Simulation summary

With hybrid DFT (HSE06), we obtain for a complex of a Cd-on-Ga substitution and a Cd-on-Ga substitution in GaP (charge -1, spin 1/2, about C2v symmetry, nucleus: Ga with 4 P at 2.33 to 2.37 Å, 4.48 Å from the atom with the most spin, mean of 4 alike) (remark: the isotropic part lacks core polarization) a smallest-magnitude principal value of the ⁶⁹Ga hyperfine tensor of -19.9 MHz, a gallium-69 hyperfine parameter along the principal axis of second-strongest coupling of -20.4 MHz and a ⁶⁹Ga principal hyperfine coupling constant (largest in magnitude) of -21.7 MHz.

Calculations on one oxygen atom introduced into the amorphous Cu50Zr50 structure (avg. over cells, w/o ZPE) with RPBE on rescaled r2SCAN geometries (remark: not checked against measurements; a site's energy may be too low, if the glass itself settled; a most stable site has a host atom moved to another place, and a lower one may have been missed; a learned potential made the glass) yield a solution energy E_sol at the lowest-energy site (per atom, referenced to triplet O2 gas) of -4.95 eV.

With DFT (r2SCAN), we obtain for a Zn atom (bonded to 4 O; 3.91 Å from the defect) at an O vacancy holding two H (charge +2; as one H on metal and a hydroxyl; the missing O was bonded to 4 Zn; nearest metals Zn at 1.7 Å, Zn at 2.0 Å, Zn at 2.2 Å, Zn at 2.6 Å and In at 3.1 Å) in amorphous InZnO_x (In/Zn = 1/5) (remark: such values missed their lab check; a learned potential made the glass; includes a lasting rearrangement of the glass) a ⁶⁷Zn NQCC (C_Q) of -13.4 MHz and a quadrupolar asymmetry of 0.25.

With r2SCAN+rVV10//rev-vdW-DF2, we obtain for the reaction Co(tmeda)Cl2* → Co(CH3N(CH2)CH2CH2N(CH3)CH3)Cl2* + H* on Si-terminated CoSi2(111) precovered with 6.1 I per nm² (1.49 nm² cell, tmeda: tetramethylethylenediamine) (remark: the same calculation in rev-vdW-DF2 missed its lab check on clean surfaces' barriers; an adsorbed state may be short-lived; the layer rearranges into a higher form than its reference, and a lower one may exist; the search may have missed a lower arrangement of the layer; the barrier may be too low, as DFT didn't follow the whole path) an activation energy (Ea) relative to the adsorbed reactant state of 0.62 eV.